| Crystal | Space group | Case | Theory | Remark | Result |
|---|---|---|---|---|---|
| β-silicon nitride | P6<sub>3</sub>/m | point defect Pt<sub>Si</sub>, charge -3, spin 1/2, about C1 symmetry, nucleus: Si with 4 N at 1.66 to 1.77 Å, 3.26 Å from the atom with the most spin | PBEsol on HSE06 geometries | - | net spin on the atom (in its Voronoi cell) 0.009 electrons |
| Ru | P63/mmc | Ru vacancy at the I2 stacking fault on (0001) | r²SCAN | not checked against measurements; the reference site may not be converged | segregation energy (on the site nearest the fault plane, negative if bound) -0.236 eV |
| bare a-HfO<sub>2</sub> slab | - | reaction Hf(CF3COO)2* + CF3COOH(g) → Hf(CF3COO)3* + H* (on O) at a top Hf atom (originally bonded to 5 O), A = 1.19 nm² per surface cell | r²SCAN+rVV10 | not checked against measurements; a state may be metastable; one patch of a glass that a learned potential made | reaction energy of the ligand's uptake -1.22 eV |
| niobium diboride | P6/mmm | Cu diffusing by the vacancy mechanism, substituting for Nb, as a complex with a vacant Nb site | r²SCAN | - | Bader charge of Cu (at the transition state) 0.25 e; magnetic moment of Cu (at the transition state) 0.03 μB; relaxation volume (at the transition state) 0.7 Å³; shortest Cu-B distance (at the transition state) 2.10 Å; shortest Cu-Nb distance (at the transition state) 2.61 Å |
| IGZO | P2/m | point defect Cr<sub>Ga</sub>, Ga and Zn ordered in rows, charge 0, spin 3/2, about Cs symmetry, nucleus: Zn with 4 O at 1.98 to 2.01 Å, 3.35 Å from the atom with the most spin, mean of 2 alike | r²SCAN on HSE06 geometries | - | quadrupole coupling eQVzz/h of ⁶⁷Zn -6.32 MHz; net spin on the atom (in its Voronoi cell) 0.004 electrons |
| gaseous AsH | - | name: arsenic monohydride | PBE0-D3(BJ)//ωB97X-D3(BJ) | - | adiabatic ionization energy 9.63 eV |
| Hf(HBr)NBr3 adsorbed on Hf/N-terminated HfN(100) | - | - | optB88-vdW//rev-vdW-DF2 | the same calculation in rev-vdW-DF2 missed its lab check; the program warned about an electronic state | formation energy (against Hf(s), HBr(g), NH3(g) and H2(g)) -9.45 eV |
| amorphous TiO<sub>2</sub> with 4.1 OH per 100 Å² of surface | - | reaction O-H* + Ru(tmm)(CO)3 → O-Ru(CO)3(tmm·H)* (Ru(tmm)(CO)3 = tricarbonyl(trimethylenemethane)ruthenium) at a full inhibitor layer of pyridine (bound by pyridine + H* → C5H6N*; 1.4 per nm²), supercell area 1.46 nm², p<sub>gas</sub> = 10 Pa | transition-state theory on ωB97M-V//r²SCAN+rVV10 | not checked against measurements; a higher saddle may lie on the way; an unconfirmed saddle; one patch of a glass that a learned potential made; the product can fall back, so it assumes a further step that takes 1 s; the reference layer relaxed to a lower form; with estimated vibrations | log10 of the net rate per site in s⁻¹, ignoring competing reactions (150 °C) -8.5; log10 of the net rate per site in s⁻¹, ignoring competing reactions (250 °C) -9.6; log10 of the net rate per site in s⁻¹, ignoring competing reactions (350 °C) -10.3 |